## LiBGeSe$_4$ [I$\bar{4}$, tetragonal]
LDA results
electron effective mass m*: 0.55 m_0